DFT results

MACE-MPA-0 (machine-learned potential) gives TiZrSn2O6 (R3m) a volume per atom of 14 A^3/atom.
PBEsol predicts that a (11-20)-oriented surface of Al2ScP3 (P-6m2) (3.6 Å thick film) has an average nearest-neighbour interatomic distance of 2.402 angstrom, a slab thickness between the outermost nuclei of 2.648 angstrom and a shortest nearest-neighbor distance of 2.363 angstrom.
HSEsol predicts that Cl incorporated on the O sublattice (Cl_O) (site 3 of 10) in ScYSiO5 (C2) (substitution level 1/20) has a computed widest DOS gap near the Fermi level E_F of 5.071 eV, a computed energy of the lowest unoccupied state relative to the highest occupied state of 1.214 eV, a total spin moment per cell of 1 Bohr magnetons and a largest atomic spin magnetic moment of 0.446 Bohr magnetons.
PBEsol predicts that Sb incorporated on the Cd sublattice (Sb_Cd) in wurtzite cadmium sulfide (dopant: Sb, 5.56%) has a lattice parameter a of 4.154 angstrom, a lattice parameter c of 6.748 angstrom, an average bond length at the dopant site (4 nearest neighbors) of 2.725 angstrom and a ΔV_atom/V_atom of 1.603 %.